First-principles data

Crystal	Symmetry	Method	Result
AuGeSe3	#12	r2SCAN+rVV10	unscreened plasma frequency 2.50 eV; v_F,rms 3.91 ×10⁵ m/s; resistivity–mean free path product (ρλ) 32.5 ×10⁻¹⁶ Ω m²; minimum unscreened plasma frequency 0.71 eV; ħω_p (max) 3.03 eV; ρλ product along the best axis 21.8 ×10⁻¹⁶ Ω m²
V3WMo	#12	r²SCAN	unscreened plasma frequency 5.35 eV; v_F,rms 3.86 ×10⁵ m/s; resistivity–mean free path product (ρλ) 7.42 ×10⁻¹⁶ Ω m²; minimum unscreened plasma frequency 5.03 eV; ħω_p (max) 5.72 eV; ρλ product along the best axis 6.71 ×10⁻¹⁶ Ω m²
YZrGa4	#119	r²SCAN	unscreened plasma frequency 3.64 eV; v_F,rms 6.37 ×10⁵ m/s; resistivity–mean free path product (ρλ) 24.3 ×10⁻¹⁶ Ω m²; minimum unscreened plasma frequency 2.77 eV; ħω_p (max) 4.01 eV; ρλ product along the best axis 20.4 ×10⁻¹⁶ Ω m²
YScRuPd	#216	r²SCAN	unscreened plasma frequency 4.13 eV; v_F,rms 5.82 ×10⁵ m/s; resistivity–mean free path product (ρλ) 17.6 ×10⁻¹⁶ Ω m²
Ag3Al	#146	r²SCAN	unscreened plasma frequency 3.53 eV; v_F,rms 7.11 ×10⁵ m/s; resistivity–mean free path product (ρλ) 29.1 ×10⁻¹⁶ Ω m²; minimum unscreened plasma frequency 3.52 eV; ħω_p (max) 3.53 eV; ρλ product along the best axis 29.1 ×10⁻¹⁶ Ω m²
Mg4AlSn	#123	r²SCAN	unscreened plasma frequency 4.41 eV; v_F,rms 7.52 ×10⁵ m/s; resistivity–mean free path product (ρλ) 20.3 ×10⁻¹⁶ Ω m²; minimum unscreened plasma frequency 4.10 eV; ħω_p (max) 4.56 eV; ρλ product along the best axis 19.4 ×10⁻¹⁶ Ω m²
LaNiSi2	#65	r²SCAN	unscreened plasma frequency 3.88 eV; v_F,rms 4.72 ×10⁵ m/s; resistivity–mean free path product (ρλ) 16.6 ×10⁻¹⁶ Ω m²; minimum unscreened plasma frequency 2.40 eV; ħω_p (max) 4.69 eV; ρλ product along the best axis 12.1 ×10⁻¹⁶ Ω m²
Sr3Al2TaO9	#164	r²SCAN	unscreened plasma frequency 1.53 eV; v_F,rms 2.23 ×10⁵ m/s; resistivity–mean free path product (ρλ) 47.7 ×10⁻¹⁶ Ω m²; minimum unscreened plasma frequency 0.27 eV; ħω_p (max) 1.86 eV; ρλ product along the best axis 32.1 ×10⁻¹⁶ Ω m²
BaAu4Sn6	#187	r²SCAN	unscreened plasma frequency 4.15 eV; v_F,rms 6.80 ×10⁵ m/s; resistivity–mean free path product (ρλ) 20.8 ×10⁻¹⁶ Ω m²; minimum unscreened plasma frequency 3.98 eV; ħω_p (max) 4.48 eV; ρλ product along the best axis 17.5 ×10⁻¹⁶ Ω m²
Mg4Ag3Bi	#166	r²SCAN	unscreened plasma frequency 5.86 eV; v_F,rms 9.93 ×10⁵ m/s; resistivity–mean free path product (ρλ) 14.9 ×10⁻¹⁶ Ω m²; minimum unscreened plasma frequency 5.75 eV; ħω_p (max) 6.08 eV; ρλ product along the best axis 14.3 ×10⁻¹⁶ Ω m²
BaCu4SbP2	#123	r²SCAN	unscreened plasma frequency 3.98 eV; v_F,rms 5.68 ×10⁵ m/s; resistivity–mean free path product (ρλ) 18.8 ×10⁻¹⁶ Ω m²; minimum unscreened plasma frequency 2.34 eV; ħω_p (max) 4.58 eV; ρλ product along the best axis 14.5 ×10⁻¹⁶ Ω m²
MnFe5	#8	r²SCAN	unscreened plasma frequency 6.00 eV; v_F,rms 5.11 ×10⁵ m/s; resistivity–mean free path product (ρλ) 9.56 ×10⁻¹⁶ Ω m²; minimum unscreened plasma frequency 5.60 eV; ħω_p (max) 6.48 eV; ρλ product along the best axis 7.75 ×10⁻¹⁶ Ω m²
Ta2Ni3B2	Cmmm	r²SCAN	unscreened plasma frequency 3.35 eV; v_F,rms 3.34 ×10⁵ m/s; resistivity–mean free path product (ρλ) 15.8 ×10⁻¹⁶ Ω m²; minimum unscreened plasma frequency 1.91 eV; ħω_p (max) 4.17 eV; ρλ product along the best axis 10.6 ×10⁻¹⁶ Ω m²
NbSn	#63	r²SCAN	unscreened plasma frequency 2.75 eV; v_F,rms 3.57 ×10⁵ m/s; resistivity–mean free path product (ρλ) 24.5 ×10⁻¹⁶ Ω m²; minimum unscreened plasma frequency 1.57 eV; ħω_p (max) 3.58 eV; ρλ product along the best axis 14.0 ×10⁻¹⁶ Ω m²
La6As3P2O	#12	r2SCAN+rVV10	unscreened plasma frequency 2.78 eV; v_F,rms 6.16 ×10⁵ m/s; resistivity–mean free path product (ρλ) 39.6 ×10⁻¹⁶ Ω m²; minimum unscreened plasma frequency 2.59 eV; ħω_p (max) 2.90 eV; ρλ product along the best axis 35.7 ×10⁻¹⁶ Ω m²
Ta5Nb4Ir	#123	r²SCAN	unscreened plasma frequency 5.92 eV; v_F,rms 4.57 ×10⁵ m/s; resistivity–mean free path product (ρλ) 7.06 ×10⁻¹⁶ Ω m²; minimum unscreened plasma frequency 4.09 eV; ħω_p (max) 6.65 eV; ρλ product along the best axis 5.65 ×10⁻¹⁶ Ω m²